compound & case & theory & remark & result \\
\hline
elementary step Ru(C₂H₅)(CO)* + * → Ru(C₂H₅)* + CO* on Ru(10-11) & - & rev-vdW-DF2 & this method puts whole depositions too far uphill & reaction energy (each species adsorbed separately) -0.28 eV \\
NH* dissociation into H* and N* on Mo(110) with 7.1 preadsorbed NH per nm² & slab cell with a surface area of 1.12 nm² & r²SCAN+rVV10//rev-vdW-DF2 & not checked against measurements; the layer rearranges into a higher form than its reference, and a lower one may exist; the layer has a lower arrangement that the search missed; the search may have missed a lower arrangement of the layer & reaction energy (each species adsorbed separately) -0.37 eV \\
bare C54-phase TiSi₂(001) & reaction [CH3O]* + Ru(tmm)(CO)3 → [CH3O]Ru(tmm)(CO)2* + CO (Ru(tmm)(CO)3 = tricarbonyl(trimethylenemethane)ruthenium) at a full inhibitor layer of trimethoxy(propyl)silane (bound by Si(nPr)(OMe)3 → SiC5H13O2* + CH3O*; 1.3 per nm²), in-plane cell area 1.57 nm² & optB88-vdW//r²SCAN+rVV10 & not checked against measurements; other bonds change too; the separated products may be too high; the slab has a lower form & reaction energy (from the separated reactants to the separated products) 1.00 eV \\
SiBrI₂* → SiBrI* + I* on the Si-terminated TaSi₂(10-12) surface & - & r²SCAN+rVV10//rev-vdW-DF2 & not checked against measurements; the surface itself rearranges & reaction energy (each species adsorbed separately) -0.53 eV \\
the reaction Ir(MeCp)(chd)* → Ir(cyclo[C(CH2)CHCHCHCH])(chd)* + H* on Ir(211) & chd: 1,3-cyclohexadiene & optB88-vdW//rev-vdW-DF2 & this method puts whole depositions too far uphill; a pose with a barely broken bond is lower & reaction energy (each species adsorbed separately) -1.00 eV \\
bare W(110) & reaction Hf(NEtMe)4 → C12H31HfN4* + H* (by C-H scission; Hf(NEtMe)4 = tetrakis(ethylmethylamido)hafnium) at a full inhibitor layer of butanethiol (bound by BuSH → C4H9* + S* + ½ H2; 2.7 per nm²), less one molecule per cell,, 1.48 nm² cell & rev-vdW-DF2//r²SCAN+rVV10 & not checked against measurements; a product has no bond to the surface, and might desorb & reaction energy (from the separated reactants to the adsorbed products) -0.72 eV \\
CH₂CH* + O* → C₂H₂* + OH* on Rh(111) & - & RPBE//rev-vdW-DF2 & not checked against measurements & reaction energy (each species adsorbed separately) -0.05 eV \\
a-HfO₂ (6.7 OH/nm²) & reaction O-H* + HfI4 → O-HfI3* + HI at a full inhibitor layer of ethanol (bound by EtOH + OH* → C2H5O* + H2O; 5.9 per nm²), less one molecule per cell,, in-plane cell area 1.19 nm² & optB88-vdW//r²SCAN+rVV10 & not checked against measurements; one patch of a glass that a learned potential made & reaction energy (from the separated reactants to the separated products) 0.50 eV \\
bare Cu(111) & reaction HfCp(NMe2)3 → C11H22HfN3* + H* (by C-H scission; HfCp(NMe2)3 = (cyclopentadienyl)tris(dimethylamido)hafnium) at a full inhibitor layer of 1,3-dimethylimidazol-2-ylidene (bound by IMe → C5H7N2* + ½ H2; 3.4 per nm²), 1.48 nm² cell & rev-vdW-DF2//r²SCAN+rVV10 & not checked against measurements; a product has no bond to the surface, and might desorb; the inhibitors move aside, over an unknown barrier & reaction energy (from the separated reactants to the adsorbed products) 0.79 eV \\
Au(111) whose terrace holds 0.9 Br atoms per nm² & etch step *Au + *Br → AuBr(g) (the Au is an adatom, and takes Br from the terrace), 1.16 nm² slab cell & RPBE//r²SCAN+rVV10 & not checked against measurements; another form of the site takes a further ligand with no barrier & reaction energy (to the separated products) 0.88 eV; reaction energy (to the adsorbed products, before desorption) -0.32 eV \\
a-SiO₂ (4.1 OH/nm²) & reaction [C4H9O3P]H* + Hf(NMe2)4 → [C4H9O3P]Hf(NMe2)3* + HNMe2 (Hf(NMe2)4 = tetrakis(dimethylamido)hafnium) at a full inhibitor layer of butylphosphonic acid (bound by BuPO3H2 + OH* → PC4H10O3* + H2O; 3.4 per nm²), in-plane cell area 1.45 nm² & ωB97M-V//r²SCAN+rVV10 & not checked against measurements; a chelated product may be lower; one patch of a glass that a learned potential made; the slab has a lower form & reaction energy (from the separated reactants to the adsorbed products) -3.02 eV; reaction energy (from the separated reactants to the separated products) -2.22 eV \\